{"formula": "OH adsorbed on hydroxylated MgO(111), with 13.1 bridging OH per nm²", "case": "molecular adsorbate, areal density 1.09 nm⁻²", "xc": "r²SCAN+rVV10", "remark": "the gap nearly closes, so it's sensitive to the cell and method", "shortest hydrogen bond (O-H···O, from the surface's H to the acceptor) [Å]": 1.80, "largest change in O-H bond length on adsorption [Å]": -0.011}